Simulation summary

DFT-PBEsol predicts that Ba2Pt3 in R-3m has a bulk modulus of 68 GPa.

PET-MAD-S 1.6 (machine-learned potential) gives BeZnTe2 in Pmc21, #26 a bulk modulus of 50 GPa.